## Bi3HfPbPt4Y3 (space group P-43m), temperature: 300
a constant relaxation time in r²SCAN with spin-orbit coupling results
Seebeck coefficient without doping at 300 K: 3 μV/K

## Ba2O6PtSi (space group C2/c)
r2SCAN results
density: 6.14 g/cm³
energy above competing phases: 159 meV/atom
cohesive energy: 5.48 eV/atom

## F24Hg6InNaO4Si4 (space group C2)
HSEsol results
net magnetic moment: 0.00 μB per atom

## CFeHfV (space group P4mm)
r2SCAN results
formation energy: -0.46 eV per atom

## La2NiS6Zn (space group Pc)
r²SCAN+rVV10 results
volume: 20.7 Å³ per atom

## CsCoBr3 (space group P63/mmc)
r²SCAN+rVV10 results
remark: the magnetic order is undecided
largest atomic moment: 2.58 μB
magnetisation: 0.23 T

## GaMn2Ni3 (space group P63/mmc)
r2SCAN results
largest atomic moment: 3.99 μB
magnetisation: 0.00 T
size of the spin polarisation at Fermi level: 0.00 %
lead of parallel spins over the best other order: -7 meV per magnetic atom

## GeSn4 (space group Imma), (103) face
r2SCAN results
work function: 4.43 eV

## BBe2NO6 (space group P1)
r2SCAN results
bulk modulus: 81 GPa

## F5FeMn (space group C2/c), (001) face
r²SCAN+U results
remark: may be polar
surface energy: 0.63 J/m²

## TiNb3Fe4Al16 (space group P4/mmm)
PBEsol results
bulk modulus: 138 GPa

## Zr2SnO5 (space group P21/c)
r²SCAN+rVV10 results
calculated least direct gap: 1.16 eV

## MnScAlSe4 (space group P3m1)
r²SCAN+rVV10 results
largest atomic moment: 4.07 μB
magnetisation: 0.00 T
lead of parallel spins over the best other order: -89.1 meV per magnetic atom

## AgAlO2 (space group Pna21)
r2SCAN results
net magnetic moment: 0.00 μB per atom

## GaInO6V2 (space group Ibca)
r²SCAN+U results
largest atomic moment: 1.54 μB
magnetisation: 0.00 T
lead of parallel spins over the best other order: -4 meV per magnetic atom

## Ga2N4NiZr (space group Cm)
r2SCAN results
calculated band gap: 0.08 eV